First-principles data

We ran r²SCAN+rVV10 on CrTiTe4 (P2/m) and found that its ħω_p is 2.59 eV, its rms electron group velocity at EF is 4.54 ×10⁵ m/s, its resistivity–mean free path product (ρλ) is 35.4 ×10⁻¹⁶ Ω m², its minimum plasma frequency is 1.72 eV, its largest principal plasma frequency is 3.59 eV and its resistivity scaling figure of merit ρλ for the best axis is 19.8 ×10⁻¹⁶ Ω m².
When Y3Ru2Al9 (Immm) is calculated with r2SCAN, the ħω_p is 2.45 eV, the rms electron group velocity at EF is 2.95 ×10⁵ m/s, the resistivity–mean free path product (ρλ) is 27.3 ×10⁻¹⁶ Ω m², the minimum plasma frequency is 2.21 eV, the largest principal plasma frequency is 2.76 eV and the resistivity scaling figure of merit ρλ for the best axis is 25.5 ×10⁻¹⁶ Ω m².